DFT results

HSE06 on r²SCAN geometries predicts that an O atom (bonded to 2 In and 2 Zn; 3.86 Å from the defect) at interstitial H (charge -1; as a hydroxyl; nearest metals Ga at 2.5 Å, In at 2.7 Å, Zn at 3.0 Å, In at 3.4 Å and In at 3.5 Å) in a-InGaZnO4 model prepared by cooling at 270 K/ps (remark: such values missed their lab check; a learned potential made the glass; it may ionize in a larger cell; metals trap two of the electrons, and in HSE06 such forms are almost never as stable as charge +1) has a nuclear quadrupole coupling constant C_Q of ¹⁷O of -1.14 MHz.